ωB97X-D3(BJ) run on the gas-phase oxidative addition Ru(C6H6) + CH3OH → RuH(C6H6)(CH3O) finished: Hirshfeld partial charge on Ru in the reaction product = 0.35 e
ωB97X-D3(BJ) run on gas-phase reaction Ru(dmbd)(CO)2 + Si(OH)(NH2)3 → RuH(OSi(NH2)3)(dmbd)(CO)2, second reactant: a molecular model of a silanol on nitride; surface modeled: silicon nitride; dmbd: 2,3-dimethylbutadiene (remark: the new group bends back onto the metal, which a surface may not allow; the path may end in a higher isomer of the product) finished: Hirshfeld partial charge on Ru in the reaction product = 0.33 e
ωB97X-D3(BJ) run on oxidative addition reaction Ru(CO)4 + CH3OH → RuH(CH3O)(CO)4 in the gas phase finished: Hirshfeld partial charge on Ru in the reaction product = 0.29 e
ωB97X-D3(BJ) run on gas-phase reaction Ru(C2H5)Cp(CO) + Si(NH2)4 → RuH(NHSi(NH2)3)(C2H5)Cp(CO), second reactant: a molecular model of an amino group; surface modeled: silicon nitride (remark: a species has a lower, rearranged form) finished: Hirshfeld partial charge on Ru in the reaction product = 0.43 e
ωB97X-D3(BJ) run on gas-phase reaction Ru(chd)(CO)2 + SiH3NHSiH3 → RuH(N(SiH3)2)(chd)(CO)2, second reactant: a molecular model of an imide bridge; surface modeled: silicon nitride; chd: 1,3-cyclohexadiene (remark: the new group bends back onto the metal, which a surface may not allow; a species has a lower, rearranged form) finished: Hirshfeld partial charge on Ru in the reaction product = 0.30 e
ωB97X-D3(BJ) run on gas-phase reaction RuO4 + SiF(OH)(OSiH3)2 → RuO3(OSiF(OSiH3)2)(OH), second reactant: a molecular model of a silanol beside a fluoride; surface modeled: silica (remark: a species has a lower, rearranged form) finished: Hirshfeld partial charge on Ru in the reaction product = 1.08 e
ωB97X-D3(BJ) run on vapor-phase reaction of the trimethylenemethane complex Ru(TMM)(CO)2 with CH3OH yielding RuH(CH3O)(TMM)(CO)2, tmm: trimethylenemethane (remark: a species has a lower, rearranged form) finished: Hirshfeld partial charge on Ru in the reaction product = 0.42 e
ωB97X-D3(BJ) run on gas-phase reaction Ru(chd)(CO)2 + Si(OH)(OSiH3)3 → RuH(OSi(OSiH3)3)(chd)(CO)2, second reactant: a molecular model of a lone silanol; surface modeled: silica; chd: 1,3-cyclohexadiene (remark: the path may end in a higher isomer of the product) finished: Hirshfeld partial charge on Ru in the reaction product = 0.37 e
ωB97X-D3(BJ) run on addition channel of the gas-phase RuO4 + CH3OH reaction leading to RuO2(OHCH2O)(OH) finished: Hirshfeld partial charge on Ru in the reaction product = 0.88 e, Hirshfeld partial charge on C in the reaction product = 0.06 e
ωB97X-D3(BJ) run on the gas-phase reaction Ru(C2H5)Cp(CO) + Si(OH)2(OSiH3)2 → RuH(OSi(OH)(OSiH3)2)(C2H5)Cp(CO), second reactant: a molecular model of a geminal silanol; surface modeled: silica (remark: a species has a lower, rearranged form) finished: Hirshfeld partial charge on Ru in the reaction product = 0.45 e
ωB97X-D3(BJ) run on gas-phase reaction Ru(acac)2(CO) + SiH3OH → RuH(OSiH3)(acac)2(CO), second reactant: a molecular model of a lone silanol, in its smallest model; surface modeled: silica; acac: acetylacetonate (remark: the product's new H bridges the metal and a ligand's carbon; a species has a lower, rearranged form) finished: Hirshfeld partial charge on Ru in the reaction product = 0.58 e
ωB97X-D3(BJ) run on the gas-phase oxidative addition Ru(CO)3 + HI → RuHI(CO)3 finished: Hirshfeld partial charge on Ru in the reaction product = 0.23 e
ωB97X-D3(BJ) run on gas-phase reaction Ru(C2H5)Cp(CO) + Si(OH)(CH3)(OSiH3)2 → RuH(OSi(CH3)(OSiH3)2)(C2H5)Cp(CO), second reactant: a molecular model of a silanol beside a methyl; surface modeled: a low-k organosilicate (remark: a species has a lower, rearranged form) finished: Hirshfeld partial charge on Ru in the reaction product = 0.45 e
ωB97X-D3(BJ) run on addition channel of the gas-phase RuO4 + SiH4 reaction leading to RuH(O)3(SiH3O) (remark: a species has a lower, rearranged form) finished: Hirshfeld partial charge on Ru in the reaction product = 0.96 e, Hirshfeld partial charge on Si in the reaction product = 0.36 e
ωB97X-D3(BJ) run on gas-phase SiH2Cl2 activation by Ru(dmbd)(CO)2 to form the oxidative addition product Ru(SiH2Cl)(dmbd)Cl(CO)2, dmbd: 2,3-dimethylbutadiene finished: Hirshfeld partial charge on Ru in the reaction product = 0.26 e
ωB97X-D3(BJ) run on gas-phase oxidative addition Ru(cymene) + NH3 → RuH(cymene)(NH2), cymene: p-cymene finished: Hirshfeld partial charge on Ru in the reaction product = 0.30 e
ωB97X-D3(BJ) run on oxidative addition reaction Ru(C6H6) + NH3 → RuH(C6H6)(NH2) in the gas phase finished: Hirshfeld partial charge on Ru in the reaction product = 0.30 e
ωB97X-D3(BJ) run on gas-phase reaction Ru(tmm)(CO)2 + Si(OOH)(OSiH3)3 → RuH(OOSi(OSiH3)3)(tmm)(CO)2, second reactant: a molecular model of a hydroperoxide; surface modeled: silica; tmm: trimethylenemethane (remark: a species has a lower, rearranged form) finished: Hirshfeld partial charge on Ru in the reaction product = 0.41 e
ωB97X-D3(BJ) run on the gas-phase reaction RuO4 + cyclo[NHSiH2NHSiH2] → RuO3(cyclo[NSiH2NHSiH2])(OH), second reactant: a molecular model of a silazane ring of two Si; surface modeled: silicon nitride (remark: a species has a lower, rearranged form) finished: Hirshfeld partial charge on Ru in the reaction product = 1.02 e
ωB97X-D3(BJ) run on gas-phase oxidative addition Ru(dmbd)(CO)2 + CH3OH → RuH(CH3O)(dmbd)(CO)2, dmbd: 2,3-dimethylbutadiene (remark: a species has a lower, rearranged form; the path may end in a higher isomer of the product) finished: Hirshfeld partial charge on Ru in the reaction product = 0.34 e
ωB97X-D3(BJ) run on gas-phase reaction Ru(cymene) + Si(OH)4 → RuH(OSi(OH)3)(cymene), second reactant: a molecular model of a silanol, in a model with no Si-H; surface modeled: silica; cymene: p-cymene finished: Hirshfeld partial charge on Ru in the reaction product = 0.40 e
ωB97X-D3(BJ) run on gas-phase oxidative addition Ru(PhEt) + NH3 → RuH(PhEt)(NH2), PhEt: ethylbenzene finished: Hirshfeld partial charge on Ru in the reaction product = 0.30 e
ωB97X-D3(BJ) run on gas-phase oxidative addition Ru(acac)2(CO) + HCl → RuH(acac)2Cl(CO), acac: acetylacetonate (remark: a species has a lower, rearranged form) finished: Hirshfeld partial charge on Ru in the reaction product = 0.51 e
ωB97X-D3(BJ) run on gas-phase insertion Ru(CH3)Cp(CO)2 + SiH2 → Ru(SiH2CH3)Cp(CO)2 finished: Hirshfeld partial charge on Ru in the reaction product = 0.25 e, Hirshfeld partial charge on Si in the reaction product = 0.15 e
ωB97X-D3(BJ) run on gas-phase reaction Ru(dmbd)(CO)2 + Si(NH2)4 → RuH(NHSi(NH2)3)(dmbd)(CO)2, second reactant: a molecular model of an amino group; surface modeled: silicon nitride; dmbd: 2,3-dimethylbutadiene (remark: the new group bends back onto the metal, which a surface may not allow; the path may end in a higher isomer of the product) finished: Hirshfeld partial charge on Ru in the reaction product = 0.32 e
ωB97X-V run on gas-phase reaction RuO4 + HOSiH2OSiH2OH → RuO3(OSiH2OSiH2OH)(OH), second reactant: a molecular model of a pair of neighbouring silanols; surface modeled: silica (remark: the new group bends back onto the metal, which a surface may not allow; a species has a lower, rearranged form) finished: Hirshfeld partial charge on Ru in the reaction product = 1.06 e
ωB97X-D3(BJ) run on oxidative addition reaction Ru(CH2CHCHCH2)(CO)2 + SiH2Cl2 → RuH(CH2CHCHCH2)(SiHCl2)(CO)2 in the gas phase (remark: a species has a lower, rearranged form; the path may end in a higher isomer of the product) finished: Hirshfeld partial charge on Ru in the reaction product = 0.25 e
ωB97X-V run on gas-phase oxidative addition Ru(chd)(CO)2 + H2O → RuH(chd)(OH)(CO)2, chd: 1,3-cyclohexadiene (remark: a species has a lower, rearranged form) finished: Hirshfeld partial charge on Ru in the reaction product = 0.32 e
ωB97X-D3(BJ) run on gas-phase reaction RuO4 + Si(OH)2(OSiH3)2 → RuO3(OSi(OH)(OSiH3)2)(OH), second reactant: a molecular model of a geminal silanol; surface modeled: silica (remark: a species has a lower, rearranged form) finished: Hirshfeld partial charge on Ru in the reaction product = 1.07 e